At the r2SCAN meta-GGA level, RbCu2O2F (I41md) shows an E_f of -1.29 eV atom⁻¹. According to DFT (PBEsol), the thorium iridium boride ThIr3B2 (P6/mmm) has an E_f of -0.71 eV atom⁻¹. At the r2SCAN meta-GGA level, TiFeNi2 intermetallic (P4/mmm) shows an E_f of -0.30 eV atom⁻¹. According to r2SCAN meta-GGA, the mercury titanium oxide HgTiO3 (R-3) has an E_f of -2.10 eV atom⁻¹. At the r2SCAN+rVV10 level, SiAsH (R-3) shows an E_f of -0.04 eV atom⁻¹. According to r2SCAN meta-GGA, the cerium nickel nitride Ce2NiN2 (I4/mmm) has an E_f of -1.35 eV atom⁻¹. According to r2SCAN+rVV10, NbSBr (R3m) has an E_f of -1.25 eV atom⁻¹. At the r2SCAN+rVV10 level, K2P4S11 (P1) shows an E_f of -0.52 eV atom⁻¹. At the DFT (PBE) level, the lanthanum iron germanide LaFeGe3 (I4mm) shows an E_f of -0.53 eV atom⁻¹. According to DFT (PBE), CaAuGa intermetallic (Pnma) has an E_f of -0.72 eV atom⁻¹. According to DFT (PBE), the barium titanium niobium oxide Ba2TiNbO6 (Fm-3m) has an E_f of -2.99 eV atom⁻¹. According to r2SCAN meta-GGA, Yb2Al3Sn3 intermetallic (Cmmm) has an E_f of -0.36 eV atom⁻¹. At the r2SCAN meta-GGA level, Li3(BF4)F2 (P-3m1) shows an E_f of -3.05 eV atom⁻¹. According to r2SCAN meta-GGA, NaNbB2O6 (C2/c) has an E_f of -2.58 eV atom⁻¹. According to r2SCAN meta-GGA, the copper tantalum selenide CuTa2Se4 (Pmc21) has an E_f of -0.79 eV atom⁻¹. At the r2SCAN meta-GGA level, GdBS3 (P-1) shows an E_f of -1.35 eV atom⁻¹. At the r2SCAN meta-GGA level, Cr3CN (Cmcm) shows an E_f of -0.22 eV atom⁻¹. According to r2SCAN meta-GGA, Mo2As3P (Cm) has an E_f of -0.33 eV atom⁻¹. When ZnS (F-43m) is measured, the formation enthalpy is -202.9 kJ/mol, or -1.051 eV/atom (sphalerite, 298 K). According to r2SCAN meta-GGA, zinc-blende ZnS has an E_f of -0.98 eV atom⁻¹. According to r2SCAN+rVV10, the lithium chromium chloride LiCrCl3 (Cc) has an E_f of -1.69 eV atom⁻¹. At the r2SCAN meta-GGA level, Li3AsF6 (P-1) shows an E_f of -2.77 eV atom⁻¹. At the DFT (PBE) level, the barium neodymium copper sulfide BaNdCuS3 (Cmcm) shows an E_f of -1.70 eV atom⁻¹. According to r2SCAN meta-GGA, LuSb3F12 (Cm) has an E_f of -2.90 eV atom⁻¹. Experiment gives MoO3 (orthorhombic MoO3 type, Pnma) a formation enthalpy of -180.3 kcal/mol (298 K). According to r2SCAN+U, the molybdenum oxide MoO3 (P4/ncc) has an E_f of -1.88 eV atom⁻¹.